Calculated properties

Compound  Space group  System  measured  Method  Remark  Result
BaTi6O13  P-1  (001) surface, ending in 2 O over Ti, from the bulk band edges  -  hybrid DFT (HSE06)  -  electron affinity 3.92 eV
GdPt4In  F-43m  (100) surface, ending in half a plane of Gd over 2 Pt  -  DFT (r2SCAN)  -  work function 3.63 eV
M-type LuO4Ta  -  lutetium antisite on the tantalum site  -  r2SCAN with HSE06 band edges  further charges may be stable  transition level above valence band (-1/-2) 1.58 eV; transition level below conduction band (-1/-2) 4.14 eV
orthorhombic CrVO4  Cmcm  (010) surface, ending in half a plane of Cr over 2 O, from the bulk band edges  -  r2SCAN+U  -  electron affinity 5.52 eV
Li3O31Ta12  Pm  (100) facet, O termination above 2 Ta  -  DFT (r2SCAN)  -  work function 6.49 eV
N3WY  P21/m  yttrium antisite on the tungsten site  -  hybrid DFT (HSE06)  -  transition level above valence band (+2/+1) 0.96 eV; transition level below conduction band (+2/+1) 1.43 eV; transition level above valence band (+1/-3) 1.33 eV; transition level below conduction band (+1/-3) 1.06 eV
orthorhombic inverse perovskite Ca3OSi  Pnma  vacant oxygen site, at the chemical potential limit most favorable to the defect  -  r2SCAN with HSE06 band edges  further charges may be stable  formation energy with Fermi level at valence band top (charge +1) 0.67 eV; formation energy with Fermi level at valence band top (charge 0) 0.79 eV
perovskite BaO3Sn  -  oxygen-site chlorine  -  hybrid DFT (HSE06)  further charges may be stable  transition level above valence band (+1/0) 2.51 eV; transition level below conduction band (+1/0) 0.00 eV
CaTaO2N  Pmc21  (100) surface, ending in CaO over O, from the bulk band edges  -  DFT (r2SCAN)  -  ionization potential 3.09 eV
AgO8RhS2  C2/m  (110) facet, half a layer of O termination above S, half a layer of O and 2 O, from the bulk band edges  -  DFT (r2SCAN)  -  ionization potential 8.54 eV
Cl2Cu3O4Sr2  I4/mmm  (112) facet, Sr termination above CuO2Cl2, from the bulk band edges  -  DFT (r2SCAN)  -  electron affinity 3.21 eV
Cu2In2Te3S  C2  Cu vacancy  -  DD-RSH-CAM  -  transition level above valence band (0/-1) 0.03 eV; transition level below conduction band (0/-1) 1.21 eV
2H-SnS2  P-3m1  Sb on Sn's site  -  hybrid DFT (HSE06)  -  emission width at 300 K (hole capture at charge 0) 0.40 eV
eta-Fe3NNb3  Fd-3m  (110) facet, Nb2Fe3N termination above Fe  -  DFT (r2SCAN)  -  work function 3.76 eV
O3ScY  Ibca  scandium-site zirconium, crystallographic site 8c, frac. coords. [0.46, 0, 0.25]  -  DD-RSH-CAM  -  transition level above valence band (+1/0) 5.93 eV; transition level below conduction band (+1/0) 1.01 eV; transition level above valence band (0/-1) 6.16 eV; transition level below conduction band (0/-1) 0.78 eV; transition level above valence band (-1/-2) 6.54 eV; transition level below conduction band (-1/-2) 0.40 eV
Y2CoF8  C2/m  (001) surface, ending in F (out of 3 F) over Co, from the bulk band edges  -  hybrid DFT (HSE06)  -  ionization potential 9.35 eV
Mn3Ni5  Cmmm  neutral Mn vacancy, site 2a at 0 0 0, Mn-rich  -  DFT (r2SCAN)  -  unrelaxed formation energy 2.36 eV; change of net moment 5.3 μB
Al7Mg  Fm-3m  (110) facet, 4 Al termination above MgAl3 and, on the other side, MgAl3 termination above 4 Al  -  DFT (r2SCAN)  -  mean surface energy 1.02 J/m²; mean tensile surface stress averaged over directions 1.7 N/m
FeAsS  P21/c  O on S's site, in the growth that favours it most  -  r2SCAN with HSE06 band edges  -  formation energy with Fermi level at valence band top (charge +2) 1.11 eV; formation energy with Fermi level at valence band top (charge +1) 1.55 eV; formation energy with Fermi level at valence band top (charge 0) 2.05 eV; formation energy with Fermi level at valence band top (charge -1) 2.99 eV; formation energy with Fermi level at valence band top (charge -2) 4.52 eV
C40 Si2V  P6222  (10-11) facet, Si termination above VSi  Si2V (P6222): work function 3.2 eV (298 K)  DFT (r2SCAN)  -  work function 4.64 eV
corundum-type Mg4O9Ta2  -  tantalum antisite on the magnesium site, 4d position, fractional coordinates 1/3, 2/3, 0.31  -  DD-RSH-CAM  -  transition level above valence band (0/-1) 6.27 eV; transition level below conduction band (0/-1) 1.59 eV; transition level above valence band (-1/-2) 6.98 eV; transition level below conduction band (-1/-2) 0.89 eV; transition level above valence band (-2/-3) 7.29 eV; transition level below conduction band (-2/-3) 0.58 eV
diamond cubic Si  Fd-3m  Sb on Si's site next to interstitial C  -  hybrid DFT (HSE06)  -  binding energy (positive if they attract) (Sb_Si(+1) + C_i(+1) → Sb_Si–C_i(+2)) -0.02 eV; binding energy (positive if they attract) (Sb_Si(+1) + C_i(0) → Sb_Si–C_i(+1)) 0.29 eV; binding energy (positive if they attract) (Sb_Si(+1) + C_i(-1) → Sb_Si–C_i(0)) 0.64 eV; binding energy (positive if they attract) (Sb_Si(+1) + C_i(-1) + e⁻ → Sb_Si–C_i(-1)) 0.73 eV
CuInMg2S4  I-42m  indium antisite on the magnesium site, at the chemical potential limit most favorable to the defect  -  r2SCAN with HSE06 band edges  further charges may be stable  formation energy with Fermi level in mid gap -0.11 eV
Ga2SSi  I-42d  vacant gallium site, at the chemical potential limit most favorable to the defect  -  r2SCAN with HSE06 band edges  further charges may be stable  formation energy with Fermi level at valence band top (charge +1) 1.71 eV; formation energy with Fermi level at valence band top (charge -1) 2.60 eV; formation energy with Fermi level at valence band top (charge -2) 4.38 eV; formation energy with Fermi level at valence band top (charge -3) 6.31 eV
Ba2O8Si2V  P4bm  (110) facet, Ba termination above 2 O, from the bulk band edges  -  hybrid DFT (HSE06)  -  ionization potential 4.42 eV
ordered Ga1.5Al0.5O3  R-3  (01-12) facet, 2 O termination above 2 Ga, from the bulk band edges  -  DFT (r2SCAN)  -  ionization potential 8.39 eV
Ba6Nb4O18Sn  R-3m  interstitial hydrogen atom  -  r2SCAN with HSE06 band edges  -  unpaired electrons (charge +1) 0.00; unpaired electrons (charge 0) 1; unpaired electrons (charge -1) 0.00
AgIn3P2Se2  P-4m2  selenium antisite on the phosphorus site, at the chemical potential limit most favorable to the defect  -  r2SCAN+rVV10 with HSE06 band edges  -  formation energy with Fermi level in mid gap 0.03 eV
K3O3SV  P21/m  vacant potassium site, Wyckoff 2e, x = 0.72, y = 0.25, z = 0.22  -  r2SCAN with HSE06 band edges  further charges may be stable  emission width at 300 K (electron capture at charge 0) 0.53 eV
4H-CSi  -  interstitial fluorine (F_i) diffusion, singly negative  -  hybrid DFT (HSE06)  -  migration barrier (within the (0 0 1) plane) 2.47 eV
cubic In2O3  -  indium-site zinc adjacent to indium-site zinc  -  PBE0  the host may rearrange around Zn_In–Zn_In(+2); the host may rearrange around Zn_In–Zn_In(+1)  transition level above valence band (+2/+1) 0.55 eV
BaCuO2  Cmcm  (001) facet, BaCuO2 termination above BaCuO2, pattern: 1 of 2 that end so, from the bulk band edges  -  hybrid DFT (HSE06)  -  electron affinity 1.06 eV